{"compound": "Cd₅SSe₄(100) slab", "space_group": "Immm, orthorhombic", "system": "5.9-Å-thick slab", "method": "r2SCAN", "density of states within about 0.2 eV of the Fermi level [states/eV per atom]": 0.283}
{"compound": "AgIn₅", "system": "(110) surface slab, thickness of about 9 Å, with substitution of the outermost In by Zn", "method": "vdW-DF2", "remark": "doubtful", "density of states within about 0.2 eV of the Fermi level [states/eV per atom]": 0.452}
{"compound": "Sc₂O", "system": "(101) surface slab, ca. 12 Å thick", "method": "PBEsol", "density of states within about 0.2 eV of the Fermi level [states/eV per atom]": 0.965}
{"compound": "LaFeSn₃(100) slab", "space_group": "I4mm, tetragonal", "system": "9.3-Å-thick slab", "method": "PBEsol", "density of states within about 0.2 eV of the Fermi level [states/eV per atom]": 0.762, "spin polarisation near the Fermi level [%]": -54.51, "largest spin moment on one atom [μB]": 2.184}
{"compound": "MgHfAs2", "space_group": "R-3m", "system": "(11-20) surface, 9.5 Å film", "method": "PBEsol", "density of states within about 0.2 eV of the Fermi level [states/eV per atom]": 0.320}
{"compound": "Fe2Co2Ge", "system": "(0001) film, about 12 Å thick (on the ordered crystal's own axes), with Mn for the outermost Fe", "method": "HSE06", "density of states within about 0.2 eV of the Fermi level [states/eV per atom]": 0.308, "spin polarisation near the Fermi level [%]": -24.05, "largest spin moment on one atom [μB]": 4.114}
{"compound": "BaPd2P4", "space_group": "I4/mmm", "system": "(100) surface, 3.4 Å film", "method": "r2SCAN", "remark": "doubtful", "density of states within about 0.2 eV of the Fermi level [states/eV per atom]": 0.325}
{"compound": "TaPt(110) slab", "space_group": "P4/nmm, tetragonal", "system": "14.2-Å-thick slab", "method": "r2SCAN+D3(BJ)", "remark": "doubtful", "density of states within about 0.2 eV of the Fermi level [states/eV per atom]": 0.602}